Simulation summary

r2SCAN+rVV10 run on ThI2Cl2 in I41md finished: calculated density = 5.48 g cm⁻³, signed distance to the hull of all other phases (positive above) = 89 meV/atom, atomisation energy per atom = 4.28 eV per atom